Computed values

* O-O dimer formed by self-trapped holes (peroxide, defect charge +2) in a-InGaZnO4 at a reduced mass density of 5.24 g/cm³, on atoms within a few Å of an O site at the top of the valence band, originally bonded to In at 2.06 Å, In at 2.08 Å, In at 2.09 Å: r2SCAN meta-GGA (remark: a learned potential made the glass; not checked against measurements, and a related check on crystals missed; one site in one model; includes a lasting rearrangement of the glass; the holes would rather be in the valence band) (+2/0) transition level below the conduction band 1.37 eV, (+2/0) transition level above the valence band -0.13 eV